First-principles data

When Al substituting for Co at the Σ3 (112)[1-10] symmetric tilt grain boundary in fluorite CoSi2 (number of solute atoms per unit GB area = 0.96 nm⁻²) is calculated with RPBE (remark: not checked against measurements), the minimum E_seg with respect to an equivalent bulk CoSi2 site (negative if bound) is -0.56 eV.